Simulation summary

zinc at a Σ5 coincidence-site-lattice symmetric tilt boundary in fcc Rh, (210) plane and [001] tilt axis, substitutional at Rh site, 6.19 solute atoms/nm²; PBEsol + Landauer transport (remark: the same calculation in r2SCAN missed its lab check on pure metals' clean boundaries; may not be converged); solute contribution to the specific grain boundary resistance 0.396 fΩ m²; specific resistance 0.713 fΩ m²; average reflection probability R 62.6 %; Landauer conductance per unit area 0.8772 ×10¹⁵ S/m²
gaseous SiHF3⁻, doublet, anion of: trifluorosilane; ωB97X-D3(BJ) (remark: the ion is at best metastable); lowest integrated spin density on a single F atom (Hirshfeld partitioning) 0.03; highest F Hirshfeld spin population 0.10
gas-phase reaction Al(N(CH3)2)(C2H5)2 → AlH(C2H5)2 + CH3NCH2; ωB97M(2)//PBE0-D3(BJ) (remark: the same calculation in ωB97M-V missed its lab check on main-group barriers; the saddle lies below the separated products); Eyring activation enthalpy at 298 K (single step) 162.3 kJ/mol
gas-phase reaction CH3NC(CH3)NCO → CH3C(N)NCO + CH3; r2SCAN+rVV10//PBE0-D3(BJ) (remark: not checked against measurements); heat of reaction, ΔH, at 298 K 307.2 kJ/mol
AlMe3 adsorbed on bare Re(0001), molecular adsorption, coverage 0.95 nm⁻²; vdW-DF2 (remark: the same calculation in r2SCAN+rVV10 missed its lab check); energy of adsorption from one-half of an isolated hexamethyldialuminum molecule -0.52 eV
bare Cu(111) slab, reaction Ru(dmbd)(CO)3 → Ru(dmbd)(CO)2* + CO* (Ru(dmbd)(CO)3 = tricarbonyl(2,3-dimethylbutadiene)ruthenium) at a full inhibitor layer of 3-hexyne (bound by hexyne → C6H9* + ½ H2; 2.7 per nm²), 1.48 nm² surface unit cell; r2SCAN+rVV10 (remark: not checked against measurements); ΔE_TS (vs. separated reactants) 1.23 eV; activation energy E_a referenced to the adsorbed state 1.86 eV; ΔE, separated reactants → adsorbed products 0.18 eV
reaction N(CH3)2* + HI* → HN(CH3)2* + I* on Mo(110); rev-vdW-DF2 (remark: this method missed its lab check; probably too high; no saddle, as the path falls straight to the products); activation energy along the proposed path, from separately adsorbed reactants 0.63 eV
SiHMe3 adsorbed on bare NiSi(010), in the setting Pnma, whose b is the shortest axis, coverage 0.89 per nm², intact; rev-vdW-DF2 (remark: not checked against measurements; the thin slab distorts; the surface is metastable, as it has a lower form); electronic adsorption energy ΔE_ads, exothermic negative -0.70 eV
Nd-doped rocksalt GaN with 4.17% of the cation sites substituted, zero external stress, random alloy modelled by one Ga46Nd2N48 SQS; r2SCAN (remark: the same calculation in r2SCAN+rVV10 missed its lab check); relative energy (wurtzite phase = 0) 901.7 meV per formula unit
amorphous InGaZnO4, O atom (bonded to 2 In and 1 Ga; 3.09 Å from the defect) at an O vacancy (charge 0; the missing O was bonded to 2 In and 1 Ga; nearest metals In at 1.4 Å, Ga at 1.7 Å, In at 2.2 Å, Ga at 3.7 Å and Ga at 3.7 Å); r2SCAN (remark: not checked against measurements; a learned potential made the glass; with the core hole its sign may differ); O 1s XPS binding energy shift (initial-state approximation) referenced to the mean of all O sites in the defect-free film 0.10 eV; initial-state O 1s core-level shift (CLS) from the same atom's binding energy in the pristine structure -0.01 eV
polar Pca2₁ orthorhombic HfO2, (011) film, 0% biaxial strain, single domain, axis 1 = long axis, axis 3 ∥ P (fluorite reference); PBEsol (remark: not checked against measurements); e33 -1.34 C/m2; e31 -1.53 C/m2; e32 -1.40 C/m2; e15 -0.23 C/m2; e24 0.68 C/m2
fluorinated hexagonal La2O3(0001), with 15.0 F per nm²; r2SCAN+rVV10 (remark: one of several forms of this termination; the surface is metastable, as it has a lower form; a thin slab's edges, which may be those of its other face); E_VBM − E_vac -6.81 eV; conduction band minimum relative to the vacuum level -2.62 eV
near-interface Ge dangling bond with three Ge–Si back bonds in the SiO2/unstrained Si0.75Ge0.25(001) system, 0.6 angstroms inside the Si0.75Ge0.25 from interface 2; HISS (remark: one site in one model; shallow levels aren't counted); thermodynamically stable charge state for E_F at the Si0.75Ge0.25 valence band maximum 0.00 e; stable charge state at the CBM of Si0.75Ge0.25 -1 e
Ru(0001)-(2×2) with 0.25 ML of O in hcp sites, F atom (bonded to 3 Ru of the surface) of reacted SF4 (split into F3S (on Ru) and F (on Ru)), coverage 0.99 × 10¹⁴ cm⁻²; RPBE ΔSCF on r2SCAN+rVV10 geometries (remark: not checked against measurements; other products may be lower); shift in fluorine 1s binding energy, referred to the vacuum level by adding the adsorbate-free surface's work function, from the average for nonequivalent S-bonded F atoms in SF4 vapor -5.65 eV
NiI adspecies on the Si termination of NiSi2(111); RPBE//rev-vdW-DF2 (remark: the same calculation in rev-vdW-DF2 missed its lab check); formation energy (reference species: Ni(s), HI(g), H2(g)) -1.47 eV
GaAs, interstitial Au atom; HSE06 (remark: a lower state may be missing; this method missed its lab check); highest stable charge state 1 e; lower limit of the stable charge states -1 e
AlAs, interstitial C atom; DD-RSH-CAM (remark: a lower state may be missing; a charge may not be stable; this method missed its lab check); E(+2/+1) - E_VBM 0.03 eV; E_CBM - E(+2/+1) 2.20 eV
Al/Co-terminated CoAl(110) with one Co atom 0.2 Å below the surface replaced by Pt; RPBE on rescaled rev-vdW-DF2 geometries (remark: the same calculation in rev-vdW-DF2 missed its lab check on pure metals); substitution energy of Pt for Co relative to solid Pt and ferromagnetic bulk Co -1.64 eV; energy of segregation from the corresponding site 4.1 Å deep to this site (negative if favorable) -1.02 eV
alpha-quartz SiO2 (P3221), Hf on Si's site next to interstitial O, charge -2, C1 symmetry, atom: the defect's O, with 1 Si and 1 Hf as neighbours; PBEsol at r2SCAN's lattice; highest local vibrational mode (LVM) frequency with only this atom allowed to move 775 cm^-1
splitting of chemisorbed SiBr2 into adsorbed SiBr and a bromine adatom on Si-terminated NbSi2(10-12); harmonic transition-state theory on r2SCAN+rVV10//rev-vdW-DF2 (remark: the same calculation in rev-vdW-DF2 missed its lab check on barriers); log10(k_f/s⁻¹) at 200 °C 11.4; log10(k_f/s⁻¹) at 300 °C 11.6; log10(k_f/s⁻¹) at 400 °C 11.7; log10 k_b (s⁻¹ per site, unit coverages) at 300 °C 2.2; log10 of the reaction probability per gas-surface collision at 300 °C 0.0
Ag adatom on free-standing single-layer 1H-MoS2 under 2% biaxial tensile strain, with one S vacancy in the top face and one in the bottom face as close as possible, where the adatom comes to rest; r2SCAN+rVV10 (remark: this method missed its lab check); distance from the sheet's mid-plane 2.17 Å
elementary step SiI2* + * → SiI* + I* on C54-TiSi2(111) with Si termination; optB88-vdW//rev-vdW-DF2 (remark: the same calculation in rev-vdW-DF2 missed its lab check); forward activation barrier from the adsorbed reactant 0.40 eV; apparent activation energy relative to the gas-phase reactant -1.78 eV
clean amorphous Al2O3 surface, reaction Al(CH3COO)3* + 3 H* (on O) → Al vacancy holding 3 H + Al(CH3COO)3(g) at a top Al atom (originally bonded to 3 O), surface unit cell of 1.11 nm²; r2SCAN+rVV10 (remark: not checked against measurements; one patch of a glass that a learned potential made); energy cost of releasing the etch product from the surface into the gas phase 4.16 eV
non-crystalline Ga-Zn oxide of metal composition Ga:Zn = 1:2, O atom (neighbours Ga at 1.82 Å (which has 4 O), Ga at 1.89 Å (4 O), Zn at 1.93 Å (4 O); 3.48 Å from the defect) at interstitial H (charge -1; as H on metal; nearest metals Zn at 1.7 Å, Zn at 1.7 Å, Zn at 2.8 Å, Ga at 2.8 Å and Zn at 3.1 Å); r2SCAN (remark: not checked against measurements; a learned potential made the glass; usually not the lowest form at this charge; without the cell's charged background, about 0.2 eV higher per unit of positive charge; with the core hole its sign may differ); O 1s XPS binding energy shift (initial-state approximation) referenced to the mean of all O sites in the defect-free film -0.08 eV; initial-state O 1s core-level shift (CLS) from the same atom's binding energy in the pristine structure -0.39 eV
SiCl4 adsorbed on bare β-Si3N4(0001), coverage 0.67 per nm², reacted: split into SiCl3 (on N and Si) and Cl (on Si), 1 Si-Cl bond opened; rev-vdW-DF2//r2SCAN+rVV10 (remark: not checked against measurements; the surface is metastable, as it has a lower form; other products may be lower); reactive adsorption energy from the gas (negative if exothermic) -3.02 eV
O_N substitutional defect at the 180° DW on (10-10) in wz-AlN, zigzag inversion domain boundary IDB*, +2% biaxial strain in the basal plane, charge state +1, one defect per 93 Å² of wall area; PBEsol on r2SCAN+rVV10 geometries (remark: not checked against measurements; uncorrected for its images' field, which can attract the wall); domain-wall binding energy of the defect (positive = bound) 0.113 eV; magnitude of the energy change of the defect from one domain to the other 0.000 eV
amorphous InGaZnO_x (In/Ga/Zn molar ratio 1/3/2), O atom (bonded to 1 Ga and 2 Zn; 3.01 Å from the defect) at an O vacancy (charge +2; the missing O was bonded to 3 Ga; nearest metals Ga at 2.3 Å, Ga at 2.6 Å, Ga at 2.8 Å, Ga at 2.8 Å and Zn at 2.9 Å); LAK on r2SCAN geometries (remark: such values missed their lab check; a learned potential made the glass); ¹⁷O C_Q 5.24 MHz
Si32P4O74 model of phosphosilicate glass with one phosphorus atom per eight silicon atoms, reaction Si-O + HBr → Si-Br + H-O of one molecule with one Si-O bond, at the bond site of the lowest-energy saddle point identified; r2SCAN+rVV10 (remark: barely checked against measurements; the glass is a bond-switching model; probably about 0.2 eV too low, to judge by coupled cluster on molecules); reaction barrier measured from the molecule's most stable state beside the bond 0.87 eV
the gas-phase ion-pair formation e⁻ + ICl2 → ICl⁺ + Cl⁻ + e⁻; r2SCAN-D4//ωB97X-D3(BJ) (remark: not checked against measurements); thermochemical threshold at 0 K 7.55 eV
Si2CN4 (Aea2), interstitial As; r2SCAN with HSE06 band edges (remark: a lower state may be missing; such peaks were too low in GaN); luminescence band maximum for radiative capture of a hole by the defect with charge -1 1.85 eV
RbAu5 (P6/mmm), r2SCAN structure; LAK; average carrier speed at the Fermi level 9.83 ×10⁵ m/s
AlN(10-10), with one NH2 on each top Al and one H on each top N, reaction N-H* + N-AlMe(OiPr)* → (N)2Al(OiPr)* + CH4 (later ligand exchange; following N-H* + AlMe2(OiPr) → N-AlMe(OiPr)* + CH4; the grafted Al is bonded to one N and one NH2 of the surface), 0.93 nm² cell; HSE06-D3(BJ)//r2SCAN+rVV10 (remark: not checked against measurements; may be largely strain); E_rxn to fully separated products 0.60 eV; reaction energy with products still adsorbed 0.39 eV; desorption energy of the volatile product 0.21 eV